First-principles data

## wurtzite-type GaN containing 8.33 at.% substitutional phosphorus on an anion basis, variable-cell relaxation to zero stress, Ga48P4N44 supercell, single-domain state
HSE06 results
remark: not checked against measurements
elastic tensor component C11: 335 GPa
elastic tensor component C12: 123 GPa
elastic tensor component C13: 89 GPa
elastic tensor component C33: 373 GPa
elastic tensor component C44: 92 GPa

## monoclinic HfO2, defect pair of Hf-site Ca and Hf-site W, charge -2, spin 1, about C1 symmetry, nucleus: Hf with 7 O at 2.06 to 2.25 Å, 3.41 Å from the atom with the most spin
PBEsol on HSE06 geometries results
Voronoi atomic spin population ρ: 0.009 electrons

## [Ni(C3H4N2)3(H2O)3]2+ in water, octahedral, triplet, ligand bound by 3 ring N, protonated at ring N ×3; ligand, in any protonation state: imidazole
ωB97M-V/SMD//B3LYP-D4 with 12 explicit outer waters results
Σq_IAO(outer H2O): 0.35 e

## rutile GeO2 (space group No. 136), defect pair of O-site N and O-site N, charge 0, spin 1, about C2h symmetry, nucleus: Ge with 5 O at 1.88 to 1.89 Å and 1 N at 1.94 Å, 1.94 Å from the atom with the most spin, mean of 2 alike
DD-PBE0 on HSE06 geometries results
CQ(⁷³Ge): -15.0 MHz
Voronoi atomic spin population ρ: -0.007 electrons